DFT results

Ba2Rh3AuSn4 [P-4m2] / DFT-r2SCAN / states at the Fermi level 0.62 per eV per atom
Ir4RuTi5 [P4/mmm] / DFT-r2SCAN / states at the Fermi level 0.91 per eV per atom
W2V3O12 [Pbcn] / r²SCAN+U / states at the Fermi level 0.15 per eV per atom
RhNi4W [C2/m] / DFT-r2SCAN / states at the Fermi level 0.94 per eV per atom
Sc12Ni5In [Immm] / DFT-r2SCAN / states at the Fermi level 0.93 per eV per atom
Sc5CaS6 [C2/m] / DFT-r2SCAN / states at the Fermi level 0.45 per eV per atom
W2Rh9Zn [P4/mmm] / DFT-r2SCAN / states at the Fermi level 0.67 per eV per atom
Sn2Ga3RhSc3 [P-62m] / DFT-r2SCAN / states at the Fermi level 0.28 per eV per atom
La2YbPdPt2Sn3 [Amm2] / DFT-r2SCAN / states at the Fermi level 0.69 per eV per atom
MoWTa [Fmm2] / DFT-r2SCAN / states at the Fermi level 0.45 per eV per atom
MgAuBi [F-43m] / r²SCAN+rVV10 / states at the Fermi level 0.19 per eV per atom
Ni2MgGe [P6_3/mmc] / DFT-r2SCAN / states at the Fermi level 0.56 per eV per atom
Cu4AuZn3 [Pmma] / DFT-r2SCAN / states at the Fermi level 0.26 per eV per atom
Cu4Ag [P4/nmm] / DFT-r2SCAN / states at the Fermi level 0.28 per eV per atom
CaFeIn5 [P4/mmm] / DFT-r2SCAN / states at the Fermi level 0.46 per eV per atom
Pt5PdRh4 [P4/mmm] / DFT-r2SCAN / states at the Fermi level 1.28 per eV per atom